Computed values

| Crystal | Case | Method | Remark | ion-clamped dielectric constant perpendicular to c | Optical dielectric constant along the c-axis |
|---|---|---|---|---|---|
| Sr-Ge co-doped wurtzite GaN with 12.5% Sr and 12.5% Ge on the cation sites | cell and ions relaxed to zero stress, single Ga$_{36}$Sr$_6$Ge$_6$N$_{48}$ SQS cell | HSE06 hybrid DFT | the same calculation in r2SCAN+rVV10 missed its lab check | 5.35 | 5.41 |
| Sc-substituted wurtzite AlN (27.1% cation-site substitution) | (0001) film, biaxial strain ε = 0%, one quasi-random cation arrangement in an Al$_{35}$Sc$_{13}$N$_{48}$ cell | DFT-LDA | the same calculation in r2SCAN+rVV10 missed its lab check | 5.20 | 5.46 |
| Zn-V co-doped wurtzite AlN with 4.17% Zn and 2.08% V on the cation sites | cell and ions relaxed to zero stress, single Al$_{45}$Zn$_2$VN$_{48}$ SQS cell | DFT-LDA | the same calculation in r2SCAN+rVV10 missed its lab check | 4.75 | 5.07 |
| wurtzite AlN with La on 25% of the cation sites, with the dopants filling adjacent basal planes in turn | stress-free, Al36La12N48 cell | HSE06 hybrid DFT | the same calculation in r2SCAN+rVV10 missed its lab check; the cell is held, and may deform if free | 6.07 | 5.21 |
| Al-substituted wurtzite Ga$_{0.75}$Sc$_{0.25}$N (25% cation-site substitution) | cell and ions relaxed to zero stress, single Ga$_{24}$Sc$_{12}$Al$_{12}$N$_{48}$ SQS cell | DFT-LDA | the same calculation in r2SCAN+rVV10 missed its lab check | 5.73 | 5.93 |
| Yb-substituted wurtzite GaN (4.17% cation-site substitution) | cell and ions relaxed to zero stress, single Ga$_{46}$Yb$_2$N$_{48}$ SQS cell | DFT (PBEsol) | the same calculation in r2SCAN+rVV10 missed its lab check | 5.93 | 6.11 |
| Ga-substituted wurtzite Al$_{0.67}$Sc$_{0.33}$N (16.7% cation-site substitution) | (0001) film, biaxial strain ε = +3%, one quasi-random cation arrangement in an Al$_{24}$Sc$_{16}$Ga$_8$N$_{48}$ cell | DFT (PBEsol) | the same calculation in r2SCAN+rVV10 missed its lab check | 5.72 | 6.11 |
| Ca-Hf co-doped wurtzite GaN with 8.33% Ca and 8.33% Hf on the cation sites | (0001) film, biaxial strain ε = +2%, one quasi-random cation arrangement in a Ga$_{40}$Ca$_4$Hf$_4$N$_{48}$ cell | DFT-LDA | the same calculation in r2SCAN+rVV10 missed its lab check | 6.15 | 6.26 |